DFT results

As at the S position (next to 1 In, 2 Mg and 1 Sc) in MgScInS₄ [Imma, orthorhombic] (substitution level 1/16) was studied in LDA (remark: doubtful: it includes the strain energy of another functional's geometry), where its substitution energy equals 2.92 eV.
Ge at the C position (next to 3 Hf and 3 V) in Hf₂VC₃ [P-3m1, trigonal] (substitution level 1/12) was studied in MS-PBEl, where its substitution energy equals 2.03 eV.
As substituting for Mn in MnAl6 [Cmcm] (1 in 4) was studied in r2SCAN+rVV10, where its substitution energy equals 2.41 eV.
Te at the At position in GeBrAt [P3m1, trigonal] (substitution level 1/9) was studied in r2SCAN+rVV10, where its substitution energy equals 1.18 eV.
Within r2SCAN+D3(BJ)-ATM, Ag at the In position in WZ indium(III) arsenide (substitution level 1/18) (remark: doubtful) is found to have a substitution energy of 2.21 eV.
Within PET-OMAD-S (machine-learned potential), B at the C position (site 1 of 3) in ZrTi₅C₆ [P-3m1, trigonal] (substitution level 1/24) is found to have a substitution energy of 1.38 eV.
Pb at the Al position (next to 3 As and 1 P) in ordered Ga₀.₆₂₅Al₀.₃₇₅P₀.₇₅As₀.₂₅ [Cm, monoclinic] (substitution level 1/6) was studied in MACE-MPA-0 (machine-learned potential), where its substitution energy equals 1.93 eV.
Within TM, Sb substituting for Bi in CaScBi2 [R-3m] (1 in 14) (remark: doubtful: it includes the strain energy of another functional's geometry) is found to have a substitution energy of -0.40 eV.
Co substituting for In in CuAu-ordered CuInS2 [P-4m2] (1 in 8) was studied in BEEF-vdW (remark: doubtful: it includes the strain energy of another functional's geometry), where its substitution energy equals 1.01 eV.
Within PBEsol, N at the O position in LiFeC₂O₆ [R-3, rhombohedral] (substitution level 1/24) (remark: not the ground state) is found to have a substitution energy of 3.54 eV.
Within HSE06, Au at the Zn position in LaZnSi [P-6m2, hexagonal] (substitution level 1/8) is found to have a substitution energy of -0.51 eV.
Ag substituting for Ir in Mg6IrBi2 [P31m] (1 in 6) was studied in HSE06 (remark: doubtful), where its substitution energy equals 0.65 eV.
Within HSE06, Fe at the Pt position in C15 Laves phase BaPt₂ (substitution level 1/16) is found to have a substitution energy of 1.67 eV.
Li substituting for Hg (site 1 of 2) in MgHgSe2 [P1] (1 in 8) was studied in PBEsol, where its substitution energy equals -0.72 eV.
Within PBEsol, Cl at the Te position (site 2 of 2) in ordered ZnS₀.₂Te₀.₈ [Cm, monoclinic] (substitution level 1/12) (remark: doubtful) is found to have a substitution energy of 0.61 eV.
Within HSE06, S at the Se position (site 8 of 8) in ordered PbZnSe₁.₆Te₀.₄ [P1, triclinic] (substitution level 1/16) (remark: doubtful: it includes the strain energy of another functional's geometry) is found to have a substitution energy of 0.08 eV.
Within HSE06, Fe at the Ca position in CaTi₂O₄ [Cmcm, orthorhombic] (substitution level 1/6) (remark: doubtful: it includes the strain energy of another functional's geometry) is found to have a substitution energy of 0.18 eV.
Na at the Ga position in chalcopyrite AGS (substitution level 1/10) was studied in PET-MAD-S 1.6 (machine-learned potential), where its substitution energy equals 1.53 eV.
In at the Hg position in HgAt₂ [P4₂/nmc, tetragonal] (substitution level 1/8) was studied in r2SCAN+D4, where its substitution energy equals -0.15 eV.
Y at the Bi position in bismuth oxytelluride (Bi₂O₂Te) [I4/mmm, tetragonal] (substitution level 1/10) was studied in MACE-MPA-0 (machine-learned potential), where its substitution energy equals -4.94 eV.
Ge at the Al position in Zr₂VAl₃ [R-3m, rhombohedral] (substitution level 1/12) was studied in HSE06, where its substitution energy equals -0.35 eV.
Within LDA, Ti substituting for Hf in Ca3HfPd4 [P4/mmm] (1 in 4) (remark: doubtful: it includes the strain energy of another functional's geometry) is found to have a substitution energy of 0.55 eV.
Bi at the Nb position in M-yttrium orthoniobate (substitution level 1/4) was studied in rSCAN (remark: doubtful: it includes the strain energy of another functional's geometry), where its substitution energy equals 7.05 eV.
Mo substituting for Nb in Zr3NbC2N2 [R-3m] (1 in 4) was studied in r2SCAN, where its substitution energy equals 1.48 eV.